LAK ΔSCF on r2SCAN geometries run on monoclinic HfO2(010) between W(110) electrodes, O atom (bonded to 2 W at 2.08 to 2.29 Å and 2 Hf at 2.08 to 2.32 Å; 1.7 Å into the monoclinic HfO2(010) from the electrode's outer plane) in a stack (remark: atoms' shifts narrowly missed their lab check; one small model of the interface; the shift's zero is unsure by a few tenths of an eV) finished: core-level O 1s binding-energy shift (relative to the mean line 3 to 5.5 Å from the metal in the monoclinic HfO2(010)) = -0.39 eV
r2SCAN ΔSCF run on amorphous Ga2O3, O atom (of a hydroxyl; neighbours Ga at 1.88 Å (which has 4 O), Ga at 2.08 Å (5 O); H at 0.977 Å; 0.98 Å from the defect) at interstitial H (charge +1; as a hydroxyl; nearest metals Ga at 2.4 Å, Ga at 2.5 Å, Ga at 2.5 Å, Ga at 2.7 Å and Ga at 2.8 Å) (remark: a learned potential made the glass; without the cell's charged background, about 0.2 eV higher per unit of positive charge) finished: core-level O 1s binding-energy shift (relative to its element's mean in the defect-free film) = 0.88 eV
LAK ΔSCF on r2SCAN geometries run on amorphous In-Zn-O with In:Zn = 1:5, O atom (neighbours Zn at 1.90 Å (which has 3 O), Zn at 1.92 Å (4 O), Zn at 2.01 Å (4 O), Zn at 2.04 Å (4 O); 2.4 Å from the defect) at an O vacancy (charge +2; the missing O was bonded to 4 Zn; nearest metals Zn at 1.9 Å, Zn at 2.3 Å, Zn at 2.3 Å, Zn at 2.6 Å and Zn at 3.1 Å) (remark: not checked against measurements; a learned potential made the glass; without the cell's charged background, about 0.2 eV higher per unit of positive charge) finished: core-level O 1s binding-energy shift (relative to its element's mean in the defect-free film) = -0.05 eV
HSE06 ΔSCF run on SiO2/Si(111) interface, O atom (bonded to 1 H at 0.98 Å and 2 Si at 1.74 Å; bonded to the added H; 5.2 Å into the amorphous SiO2 from the interface) at interstitial H (charge +1; 5.1 Å into the amorphous SiO2 from the interface) in a stack (remark: atoms' shifts narrowly missed their lab check; one small model of the interface) finished: core-level O 1s binding-energy shift (relative to the same atom without the defect) = 4.21 eV
LAK ΔSCF on r2SCAN geometries run on low-density non-crystalline InGaZnO4 (mass density 5.53 g/cm³), O atom (neighbours Ga at 1.87 Å (which has 4 O), Zn at 1.88 Å (4 O), Ga at 2.07 Å (5 O), Zn at 2.20 Å (4 O)), defect-free, quenched sample 2 (remark: not checked against measurements; a learned potential made the glass) finished: core-level O 1s binding-energy shift (relative to its element's mean in the defect-free film) = 0.49 eV
LAK ΔSCF on r2SCAN geometries run on amorphous In-Ga-Zn-O (In:Ga:Zn = 4:2:3), O atom (neighbours Zn at 1.95 Å (which has 4 O), Ga at 1.99 Å (5 O), In at 2.10 Å (5 O)), defect-free, quenched sample 2 (remark: not checked against measurements; a learned potential made the glass) finished: core-level O 1s binding-energy shift (relative to its element's mean in the defect-free film) = 0.12 eV
PBEsol ΔSCF on HSE06 geometries run on HfO2 on (110) GaAs, O atom (bonded to 3 Hf at 1.99 to 2.14 Å; 2.0 Å into the amorphous HfO2 from the interface) in a stack (remark: atoms' shifts narrowly missed their lab check; one small model of the interface) finished: core-level O 1s binding-energy shift (relative to the mean line inside the amorphous HfO2) = -0.33 eV, initial-state part of the O 1s shift (relative to the mean line inside the amorphous HfO2) = -0.19 eV, final-state (screening) part of the O 1s shift (relative to the mean line inside the amorphous HfO2) = -0.14 eV
HSE06 ΔSCF on r2SCAN geometries run on alpha-Al2O3, vacant O site complexed with Si incorporated on the Al sublattice, charge -1, atom: O with 1 Si at 1.84 Å and 3 Al at 1.86 to 2.14 Å, 1.8 Å from the defect (remark: such values missed their lab check) finished: core-level O 1s binding-energy shift (relative to the perfect crystal) = -0.03 eV
r2SCAN ΔSCF run on amorphous In-Ga-Zn-O (In:Ga:Zn = 3:2:1), O atom (of those within 4 Å) whose 1s level changes most at interstitial H (charge -1) (remark: not checked against measurements; a learned potential made the glass; without the cell's charged background, about 0.2 eV higher per unit of positive charge; some sites aren't minima in HSE06; some sites include a lasting rearrangement of the glass; most sites probably have a lower form) finished: core-level O 1s binding-energy shift (relative to its element's mean in the defect-free film, mean over 7 sites) = -0.15 eV, core-level O 1s binding-energy shift (relative to its element's mean in the defect-free film, lowest of 7 sites) = -0.84 eV, core-level O 1s binding-energy shift (relative to its element's mean in the defect-free film, highest of 7 sites) = 0.75 eV
LAK ΔSCF on r2SCAN geometries run on amorphous In-Ga-Zn oxide (In:Ga:Zn = 2:1:1), O atom (of a hydroxyl; neighbours Ga at 1.95 Å (which has 4 O), Zn at 2.08 Å (4 O), Zn at 2.10 Å (5 O); H at 0.992 Å; 0.99 Å from the defect) at interstitial H (charge -1; as a hydroxyl; nearest metals Ga at 2.3 Å, Ga at 2.4 Å, Zn at 2.6 Å, Zn at 2.6 Å and Zn at 2.6 Å) (remark: a learned potential made the glass; it may ionize in a larger cell; metals trap two of the electrons, and in HSE06 such forms are almost never as stable as charge +1; without the cell's charged background, about 0.2 eV higher per unit of positive charge) finished: core-level O 1s binding-energy shift (relative to its element's mean in the defect-free film) = 1.62 eV
LAK ΔSCF on r2SCAN geometries run on amorphous In-Ga-Zn-O (In:Ga:Zn = 10:1:1), O atom (of a hydroxyl; neighbours Zn at 2.08 Å (which has 4 O), In at 2.18 Å (5 O), In at 2.35 Å (6 O); H at 0.985 Å; 0.99 Å from the defect) at interstitial H (charge +1; as a hydroxyl; nearest metals In at 2.5 Å, In at 2.7 Å, Zn at 2.7 Å, In at 2.9 Å and In at 3.1 Å) (remark: a learned potential made the glass; without the cell's charged background, about 0.2 eV higher per unit of positive charge) finished: core-level O 1s binding-energy shift (relative to its element's mean in the defect-free film) = 2.03 eV
LAK ΔSCF on r2SCAN geometries run on sandwich of non-crystalline HfO2 between TiN(001) slabs (oxygen content raised by 5.2 atoms per nm²), O atom (bonded to 2 Hf at 1.95 to 1.96 Å with an angle of 141°; 4.5 Å into the amorphous HfO2 from the electrode's outer plane) in a stack (remark: atoms' shifts narrowly missed their lab check; one small model of the interface; the stack has a lower, rebuilt form; the shift's zero is unsure by a few tenths of an eV) finished: core-level O 1s binding-energy shift (relative to the mean line 3 to 5.5 Å from the metal in the amorphous HfO2) = -0.58 eV
HSE06 ΔSCF run on amorphous Al2O3/amorphous InGaZnO4 heterostructure, O atom (bonded to 3 Al at 1.77 to 1.80 Å; 2.7 Å from the defect's centre; 1.5 Å into the amorphous Al2O3 from the interface) at an O vacancy with added N (charge +1; 0.1 Å into the amorphous InGaZnO4 from the interface) in a stack (remark: atoms' shifts narrowly missed their lab check; one small model of the interface; includes a wider rearrangement of the stack) finished: core-level O 1s binding-energy shift (relative to the same atom without the defect) = 0.55 eV
HSE06 ΔSCF on r2SCAN+rVV10 geometries run on hydrogen-passivated Si(111) surface with one H per outermost Si atom, O atom (in C2H5O2; bonded to C, and to Si of the surface) of reacted acetic acid (turned into C2H5O2 (with H from the slab, on Si)), coverage 0.87 per nm² (remark: not checked against measurements; other products may be lower) finished: core-level O 1s binding-energy shift (relative to O bonded to C in gaseous AcOH) = -1.84 eV
PBEsol ΔSCF on r2SCAN+rVV10 geometries run on adsorbate-free cubic-phase TaN(100) with structural distortion, O atom (bonded to H and O, and to Ta of the surface) of intact adsorbed H2O2, coverage 0.65 per nm² (remark: not checked against measurements; the thin slab distorts; the surface is metastable, as it has a lower form; the slab is probably too thin, so it may be 0.4 eV off; at best metastable, as a reacted form is lower) finished: core-level O 1s binding-energy shift (relative to O bonded to H and O in gaseous H2O2, after adding the adsorbate-free surface's work function) = -3.75 eV
HSE06 ΔSCF run on amorphous HfO2/amorphous SiO2 heterostructure, O atom (bonded to 1 Si at 1.61 Å and 1 Hf at 1.94 Å with an angle of 135°; 2.8 Å from the defect's centre; 0.4 Å into the amorphous SiO2 from the interface) at an O vacancy (charge 0; 0.3 Å into the amorphous HfO2 from the interface) in a stack (remark: atoms' shifts narrowly missed their lab check; one small model of the interface) finished: core-level O 1s binding-energy shift (relative to the same atom without the defect) = -0.17 eV